First-principles data

With GGA-PBEsol, we obtain for GaN (wurtzite), Mg content 12.5% and Ge content 12.5% of cation sites (fully relaxed, single Ga36Mg6Ge6N48 SQS) (remark: the same calculation in r2SCAN+rVV10 missed its lab check) an optical dielectric constant normal to the c-axis of 5.84 and a high-frequency relative permittivity ε∞ along c of 6.06.